DFT (LDA) run on HfVPd2Si4 (space group P4/mmm, No. 123) finished: formation energy from the elements = -0.52 eV atom⁻¹
rVV10 run on TiTe3 (space group P2_1/m, No. 11) finished: formation energy from the elements = -0.43 eV atom⁻¹
hybrid DFT (HSE06) run on TiGaAs (space group P4/nmm, No. 129) (remark: doubtful: it includes the strain energy of another functional's geometry) finished: formation energy from the elements = -0.54 eV atom⁻¹
r²SCAN-L run on Y3Pt2NiGa3 (space group P-62m) (remark: doubtful: it includes the strain energy of another functional's geometry) finished: formation energy from the elements = -0.96 eV atom⁻¹
PET-MAD-S 1.6 (machine-learned potential) run on ordered Cd0.5Zn0.5S0.25Te0.5Se0.25 (space group Pm, No. 6) finished: formation energy from the elements = -0.67 eV atom⁻¹
DFT (r2SCAN) run on FrRbAg2Te2 (space group P-3m1, No. 164) finished: formation energy from the elements = -0.76 eV atom⁻¹
LAK run on InAl2P2Sb (space group Cm) (remark: doubtful: it includes the strain energy of another functional's geometry) finished: formation energy from the elements = -0.47 eV atom⁻¹
DFT (LDA) run on LaCN2Cl (space group P2_1/m, No. 11) finished: formation energy from the elements = -1.52 eV atom⁻¹
SevenNet-0 (machine-learned potential) run on ZrTi2Pd3Zn6 (space group Imm2, No. 44) finished: formation energy from the elements = -0.44 eV atom⁻¹
DFT (r2SCAN) run on ordered PbGe0.5Si0.5 (space group P3m1, No. 156) finished: formation energy from the elements = 0.33 eV atom⁻¹
TM run on La2OSe2 (space group Ibam) finished: formation energy from the elements = -2.67 eV atom⁻¹
SevenNet-0 (machine-learned potential) run on Ta5W (space group P-3m1, No. 164) finished: formation energy from the elements = -0.07 eV atom⁻¹
r²SCAN+SOC run on Zr2Si (space group I4/mcm, No. 140) finished: formation energy from the elements = -0.84 eV atom⁻¹ [experiment: formation enthalpy = -208.5 kJ/mol (tetragonal)]
MACE-MPA-0 (machine-learned potential) run on Hg4Zn2S3Se3 (space group P3m1, No. 156) finished: formation energy from the elements = -0.33 eV atom⁻¹
optB86b-vdW run on ordered InSe0.5S2.5 (space group P1, No. 1) (remark: doubtful: it includes the strain energy of another functional's geometry) finished: formation energy from the elements = -0.36 eV atom⁻¹
DFT (r2SCAN) run on Cu3Sn (space group I4/mmm, No. 139) finished: formation energy from the elements = 0.07 eV atom⁻¹ [experiment: Cu3Sn (orthorhombic Cu3Ti type, Pmmn): formation enthalpy = -32.8 kJ/mol]